First-principles data

## MoReSe<sub>4</sub>, sheet
PW91 results
work function: 4.34 eV

## NbOSe, sheet
DFT-LDA results
remark: doubtful
work function: 5.71 eV